Within AMSET (r²SCAN's bands fitted to HSE06's, with spin-orbit coupling), Zn2HgSe3 (Cc, monoclinic) is found to have a fraction of hole scattering due to polar phonons in the pure crystal at 300 K of 97 %, an AMSET p-type PF_best/PF_worst at 300 K and the optimal doping for the best axis of 1.1, a maximum p-type power factor along the best axis at 300 K from AMSET of 18.9 μW/(cm K²), an AMSET-predicted p-type electrical conductivity at a carrier density of 10¹⁹ cm⁻³ and T = 300 K of 74 S/cm and a hole drift mobility μ computed using AMSET at a carrier density of 10¹⁹ cm⁻³ and 300 K of 46 cm²/(V s).
Within AMSET without the carriers' screening of phonons (r²SCAN's bands fitted to HSE06's, with spin-orbit coupling), In2CdGeN4 (I-42m, tetragonal) is found to have a fraction of hole scattering due to polar phonons in the pure crystal at 300 K of 82 %, an AMSET p-type PF_best/PF_worst at 300 K and the optimal doping for the best axis of 1.4, a maximum p-type power factor along the best axis at 300 K from AMSET of 20.1 μW/(cm K²), an AMSET-predicted p-type electrical conductivity at a carrier density of 10¹⁹ cm⁻³ and T = 300 K of 54 S/cm and a hole drift mobility μ computed using AMSET at a carrier density of 10¹⁹ cm⁻³ and 300 K of 34 cm²/(V s).
Sn2Cd2AsP3 (C2, monoclinic) was studied in AMSET without the carriers' screening of phonons (r²SCAN's bands fitted to HSE06's, with spin-orbit coupling), where its fraction of hole scattering due to polar phonons in the pure crystal at 300 K equals 95 %, its AMSET p-type PF_best/PF_worst at 300 K and the optimal doping for the best axis equals 1.1, its maximum p-type power factor along the best axis at 300 K from AMSET equals 17.7 μW/(cm K²), its AMSET-predicted p-type electrical conductivity at a carrier density of 10¹⁹ cm⁻³ and T = 300 K equals 168 S/cm and its hole drift mobility μ computed using AMSET at a carrier density of 10¹⁹ cm⁻³ and 300 K equals 105 cm²/(V s).
karrooite (MgTi2O5) (Cmcm) was studied in AMSET without the carriers' screening of phonons (r²SCAN's bands fitted to HSE06's, with spin-orbit coupling), where its fraction of hole scattering due to polar phonons in the pure crystal at 300 K equals 93 %, its AMSET p-type PF_best/PF_worst at 300 K and the optimal doping for the best axis equals 2.4, its maximum p-type power factor along the best axis at 300 K from AMSET equals 23.1 μW/(cm K²), its AMSET-predicted p-type electrical conductivity at a carrier density of 10¹⁹ cm⁻³ and T = 300 K equals 33 S/cm and its hole drift mobility μ computed using AMSET at a carrier density of 10¹⁹ cm⁻³ and 300 K equals 21 cm²/(V s).
Within r²SCAN, AgK5I4 (I4/mmm, tetragonal) (temperature: 300, carriers: holes, doping: 19) is found to have a fraction of hole scattering due to polar phonons in the pure crystal at 300 K of 89 %, a polar optical phonon scattering rate of holes in the pure crystal at 300 K of 442.8 per ps, a deformation potential E_def of the valence band of 0.9 eV and an ε∞ (AMSET input) of 3.2.
Within AMSET without the carriers' screening of phonons (r²SCAN's bands fitted to HSE06's, with spin-orbit coupling), GaZn2CuTe4 (I-42m, tetragonal) is found to have a fraction of hole scattering due to polar phonons in the pure crystal at 300 K of 94 %, an AMSET p-type PF_best/PF_worst at 300 K and the optimal doping for the best axis of 1.0, a maximum p-type power factor along the best axis at 300 K from AMSET of 11.7 μW/(cm K²), an AMSET-predicted p-type electrical conductivity at a carrier density of 10¹⁹ cm⁻³ and T = 300 K of 139 S/cm and a hole drift mobility μ computed using AMSET at a carrier density of 10¹⁹ cm⁻³ and 300 K of 87 cm²/(V s).
beta-indium monoselenide was studied in AMSET without the carriers' screening of phonons (r²SCAN's bands fitted to HSE06's, with spin-orbit coupling), where its fraction of hole scattering due to polar phonons in the pure crystal at 300 K equals 94 %, its AMSET p-type PF_best/PF_worst at 300 K and the optimal doping for the best axis equals 7.2, its maximum p-type power factor along the best axis at 300 K from AMSET equals 13.9 μW/(cm K²), its AMSET-predicted p-type electrical conductivity at a carrier density of 10¹⁹ cm⁻³ and T = 300 K equals 95 S/cm and its hole drift mobility μ computed using AMSET at a carrier density of 10¹⁹ cm⁻³ and 300 K equals 59 cm²/(V s).
Within AMSET without the carriers' screening of phonons (r²SCAN's bands fitted to HSE06's, with spin-orbit coupling), clinopyroxene magnesium metagermanate is found to have a fraction of hole scattering due to polar phonons in the pure crystal at 300 K of 93 %, an AMSET p-type PF_best/PF_worst at 300 K and the optimal doping for the best axis of 6.2, a maximum p-type power factor along the best axis at 300 K from AMSET of 5.1 μW/(cm K²), an AMSET-predicted p-type electrical conductivity at a carrier density of 10¹⁹ cm⁻³ and T = 300 K of 8 S/cm and a hole drift mobility μ computed using AMSET at a carrier density of 10¹⁹ cm⁻³ and 300 K of 5 cm²/(V s).